## amorphous InGaZnO4 of low density (5.24 g/cm³), In atom (bonded to 5 O; 3.39 Å from the defect) at interstitial H (charge -1; as H on metal; nearest metals In at 1.8 Å, In at 2.9 Å, Zn at 3.3 Å, In at 3.4 Å and Zn at 3.5 Å)
LAK on r2SCAN geometries results
remark: such values missed their lab check, which had only other elements; a learned potential made the glass; usually not the lowest form at this charge
¹¹⁵In NMR quadrupolar coupling parameter C_Q: -166 MHz